DFT results

PBEsol on r²SCAN geometries run on Si(111), with one H on each top Si atom, then modified (H replaced by F: 5.2 per nm²), recoil ejection of SiF from the surface, kick along the outward normal to the group SiF as a whole, which has 3 Si-Si bonds to the surface and whose Si lies 1.62 Å below the highest atom, 1.15 nm² cell at 0 K (remark: the same calculation in r2SCAN missed its lab check on differences between elements' cohesive energies) finished: energy to remove a neutral SiF fragment to infinity without any relaxation = 5.99 eV